DFT results

compound, symmetry, system, theory, remark, result
CuNb₂Se₆, C2/m, "sheet, 1L", SCAN+rVV10, -, density of states within about 0.2 eV of the Fermi level 0.381 states/eV per atom
CaPdAgZn, R3m, -, HSE06, -, density of states within about 0.2 eV of the Fermi level 0.317 states/eV per atom; mean Fermi velocity 10.35 10⁵ m/s
CeRuSn (001) surface, C2/m, t_film = 19.2 Å, MGGAC, "doubtful: the average over energy may be far from the value at the Fermi level itself, and can even change the other way", density of states within about 0.2 eV of the Fermi level 0.802 states/eV per atom
Mn2Ge, P63/mmc, "(10-10) surface, 3.6 Å film", r²SCAN+SOC, -, "density of states within about 0.2 eV of the Fermi level 0.707 states/eV per atom; largest spin moment on one atom 3.838 μB; largest orbital moment on one atom, in size 0.004 μB"
PdAuSb₂ (10-10) surface, P-3m1, t_film = 11.1 Å, GGA-PBEsol, doubtful, density of states within about 0.2 eV of the Fermi level 0.483 states/eV per atom
V₂Sn (100) surface, I4/mmm, t_film = 4.8 Å, GGA-PBEsol, -, density of states within about 0.2 eV of the Fermi level 1.106 states/eV per atom
V₃Ru (110) surface, Fm-3m, t_film = 6.3 Å, HSE06, -, density of states within about 0.2 eV of the Fermi level 0.729 states/eV per atom
TiNiCuAl (110) surface, F-43m, t_film = 6.2 Å, GGA-PBEsol, -, density of states within about 0.2 eV of the Fermi level 0.848 states/eV per atom
B19 TiPd (100) surface, Pmma, t_film = 6.8 Å, HSE06, -, density of states within about 0.2 eV of the Fermi level 0.919 states/eV per atom
Sc₃ZnAl₂ (101) surface, P4/mmm, t_film = 12.5 Å, HISS, -, density of states within about 0.2 eV of the Fermi level 0.510 states/eV per atom
Zr₃In, -, "(0001) film, thickness ≈ 10 Å, Pb substituted for the outermost In", GGA-PBEsol, -, density of states within about 0.2 eV of the Fermi level 1.270 states/eV per atom
nickel disulfide (NiS₂), Pnnm, "(100) face, t_film = 18.1 Å", GGA-PBEsol, -, density of states within about 0.2 eV of the Fermi level 0.687 states/eV per atom
AgCu2Al4, I4mm, "(100) surface, 5.5 Å film", v2-sregTM, "doubtful: the cells may differ in a second way, such as a distortion that only some of them made, so their differences needn't come from the stated change", density of states within about 0.2 eV of the Fermi level 0.410 states/eV per atom
Au₅In₂Sb₂ (11-20) surface, P-3m1, t_film = 6.1 Å, r²SCAN, -, density of states within about 0.2 eV of the Fermi level 0.347 states/eV per atom
Sc4Co2Cu, R-3m, "(0001) surface, 14.1 Å film", HSE06, -, density of states within about 0.2 eV of the Fermi level 0.578 states/eV per atom
IrAgGe2, Pmn21, "(100) surface, 7.4 Å film", r²SCAN, -, density of states within about 0.2 eV of the Fermi level 0.355 states/eV per atom
RuCu, -, "(11-20) film, thickness ≈ 8 Å, Ir substituted for the outermost Ru", r²SCAN, -, density of states within about 0.2 eV of the Fermi level 1.139 states/eV per atom
Y₂SbTe (110) surface, P4/mmm, t_film = 18.3 Å, LDA, doubtful, density of states within about 0.2 eV of the Fermi level 0.377 states/eV per atom
ScTiSnN, P6₃mc, -, r²SCAN+SOC, -, density of states within about 0.2 eV of the Fermi level 0.468 states/eV per atom
MgNi6Ge6, P6/mmm, "(10-11) surface, 7.6 Å film", HISS, -, density of states within about 0.2 eV of the Fermi level 0.217 states/eV per atom
Cr₂Co (101) surface, I4/mmm, t_film = 9.4 Å, optB88-vdW, -, density of states within about 0.2 eV of the Fermi level 1.268 states/eV per atom
dimolybdenum nitride (Mo₂N), Pmmn, "(100) face, t_film = 7.2 Å", GGA-PBEsol, -, density of states within about 0.2 eV of the Fermi level 0.659 states/eV per atom
SrRhZn, -, "(100) film, thickness t ≈ 9 Å (ordered-cell indices), Co substitution at the outermost Rh sites", HSE12s, doubtful, density of states within about 0.2 eV of the Fermi level 0.622 states/eV per atom
YCo₂BGe, -, "(100) film, thickness t ≈ 7 Å (ordered-cell indices), Ni substitution at the outermost Co sites", HSE12, -, density of states within about 0.2 eV of the Fermi level 0.280 states/eV per atom